Q: What does DFT-r2SCAN give for cubic Hf₄Ru₈SnGe₃ (space group Pm3̄m)?
A: The formation energy per atom is -0.71 eV atom⁻¹.